Computed values

Crystal, Case, Method, Mean distance from Si to 4 Si neighbours (for the defect's Si) [Å]
4H-SiC, "nearest-neighbor Si_C–Va_C pair, 4H polytype, +1 charge state, C1 symmetry", HSE06 at r²SCAN's lattice, 2.186